DFT results

Compound, Space group, System, Theory, Density of states within about 0.4 eV of the Fermi energy [states/eV per atom]
Au₁₄AgAl, P4/mmm, "neutral Ag antisite on the Au site (site 4 of 5), 32-atom cell", GGA-PBEsol, 0.299
Ir6Zn5Ge, Cmmm, "neutral Zn vacancy (site 2 of 3), 36-atom cell", GGA-PBEsol, 0.664
Sc2C, P-3m1, "O substituting for C, 1 in 9", r2SCAN+D3(BJ), 0.769
Pt12Si3Ge, P-42m, -, r²SCAN, 0.354